Simulation summary

Within rSCAN, CrMoB4 in Immm is found to have a DOS near EF (about ±0.4 eV) of 0.401 states/eV per atom, a near-EF spin polarization of 26.83 % and a maximum spin magnetic moment on a single atom of 2.359 μ_B.

When SrRuO3 (perovskite, Pnma) is measured, the ordered moment is 1.4 μB (for Ru, neutron diffraction). Within r2SCAN meta-GGA, SrRuO3 in Imma is found to have a DOS near EF (about ±0.4 eV) of 0.287 states/eV per atom, a near-EF spin polarization of -87.08 % and a maximum spin magnetic moment on a single atom of 1.125 μ_B.

Cl(O) in CuO in P42/mmc (site fraction 1/16) was studied in DFT (PBEsol), where its DOS near EF (about ±0.4 eV) equals 0.574 states/eV per atom.

Within DFT (PBE), D023 ZrAl3 in I4/mmm (remark: doubtful: it relaxed to a cell whose proportions differ from the given one's by over 8%) is found to have a DOS near EF (about ±0.4 eV) of 0.261 states/eV per atom.

Br(S) (site 7 of 7) in Mo2Ta2S7Se in P3m1 (site fraction 1/21) was studied in optB88-vdW (remark: doubtful), where its DOS near EF (about ±0.4 eV) equals 0.306 states/eV per atom.

Within DFT (PBE), Al(In) (next to 8 In, 2 Sr and 2 Zr) in SrZrIn6 in P4/mmm (8.33% Al doping) is found to have a DOS near EF (about ±0.4 eV) of 0.509 states/eV per atom.

Pb2Si4C5Ge in Cm was studied in LAK (remark: doubtful: the cells may differ in a second way, such as a distortion that only some of them made, so their differences needn't come from the stated change), where its DOS near EF (about ±0.4 eV) equals 0.174 states/eV per atom.

Cl(S) (site 2 of 2) in Hf2SSeTe2 in Cm (site fraction 1/4) was studied in PBE+D3(BJ), where its DOS near EF (about ±0.4 eV) equals 0.240 states/eV per atom.